First-principles data

Within PBEsol+DMFT, MgVO₃ (Cmcm, orthorhombic) (+2.4% biaxial strain in the (100) plane) is found to have a largest screened d-shell local moment in the paramagnetic phase of 1.018 μ_B and a largest instantaneous d-shell moment m_inst of 1.588 μ_B. Within PET-OMAD-S (machine-learned potential), Re₂Ti₂S₃Te₅ (P3m1, trigonal) (remark: doubtful: it includes the strain energy of another functional's geometry) is found to have a formation energy of -0.4 eV per atom.